DFT results

CaMgSn in F-43m
functional: HSE
calculated band gap: 0.0 eV

KCl2 in No. 139
functional: r²SCAN+rVV10
volume: 30 Å³/atom

BiBO3 in R3m
functional: r²SCAN
energy of formation: -1.9 eV/atom

hexagonal Na3Bi in No. 194
functional: GGA-PBE
net moment: 0.0 μB/atom

NaH4BO4 in No. 4
functional: r²SCAN+rVV10
calculated band gap: 5.8 eV

Cu2GaS2Br in No. 119
functional: r²SCAN+rVV10, quasi-harmonic to first order
mean linear thermal expansion at 300 K by r2SCAN: 10.0 10⁻⁶/K
mean linear thermal expansion from 300 to 1000 K by r2SCAN: 10.8 10⁻⁶/K
mean Grüneisen parameter at 300 K by r2SCAN: 1.12

CrO2 in R-3m
functional: r²SCAN+U
density: 4.25 g/cm³
energy above competing phases: 241 meV/atom
states at Fermi level: 0.56 per eV per atom
experiment: CrO2 (P42/mnm): density 4.8 g/cm³ (powder)

W3O4Cl8 in No. 1
functional: r²SCAN+rVV10
volume: 22 Å³/atom

LiNi2O4 in Imma
functional: r²SCAN
density: 4.85 g/cm³
energy above competing phases: -41 meV/atom
cohesive energy: 4.52 eV/atom

RhVO4 in Pnc2
functional: r²SCAN
electronic permittivity by r2SCAN: 14.11

Ra2BiTaO6 in Fm-3m
functional: HSE
calculated least direct gap: 3.77 eV
density: 9.59 g/cm³
energy above competing phases: 7 meV/atom

ZnPtO2 in No. 131
functional: HSE
calculated band gap: 1.8 eV

Rb2TlAsI6 in No. 225
functional: HSE
calculated least direct gap: 1.14 eV

LiMnVF6 in No. 102
functional: r²SCAN+U
density: 3.59 g/cm³
experiment: LiMnVF6 (trigonal, LiMnGaF6 type, P321): density 3.705 g/cm³ (X-ray density)

V2AlB2 in Cmmm
functional: r²SCAN
largest atomic moment: 0.87 μB
magnetisation: 0.50 T
size of the spin polarisation at Fermi level: 28 %
lead of parallel spins over the best other order: 60 meV per magnetic atom

TiMoNi2B2 in No. 31
functional: r²SCAN
shear modulus: 172 GPa
Young's modulus: 427 GPa